First-principles data

compound & symmetry & case & theory & result \\
\hline
monoclinic Ge$_{2}$N$_{2}$O & Cm, no. 8 & - & PW91 & calculated width of the largest electronic gap close to E$_{F}$ 2.440 eV; calculated E$_{LUMO}$ − E$_{HOMO}$ 2.440 eV \\
monoclinic BaSr$_{2}$Ca$_{15}$ & C2/m, no. 12 & - & GGA-PBE & V/N 44.5 Å³ per atom \\
rhombohedral PbHgSTe & R3m, no. 160 & neutral S vacancy (VS), 32-atom host supercell, chemical potentials taken from the elemental phases & r²SCAN & formation energy 1.00 eV \\
rhombohedral Li$_{2}$Sc$_{2}$Te$_{3}$Se & R3m, no. 160 & - & PET-OMat-S+D3(BJ) (machine-learned potential) & highest phonon frequency at q = 0 for the cell used in the calculation 362.1 cm⁻¹ \\